First-principles data

At the HSE06 level, the B_Si–Ti_Si center in beta-Si3N4 [P6_3/m] (charge 0, spin 1/2, about Cs symmetry, nucleus: Si with 4 N at 1.70 to 1.78 Å, 1.78 Å from the atom with the most spin) (remark: the isotropic part lacks core polarization) shows a smallest-magnitude principal value of the ²⁹Si hyperfine tensor of 24.4 MHz, a ²⁹Si principal hyperfine coupling constant (intermediate in magnitude) of 24.9 MHz and a silicon-29 hyperfine interaction along the principal axis of strongest coupling of 25.7 MHz.